Be2YN2Cl in P-6m2
functional: PBE
cell volume per atom: 11.9 Å^3/atom

ScYN2 in #12
functional: PBE
enthalpy of formation: -1.77 eV/atom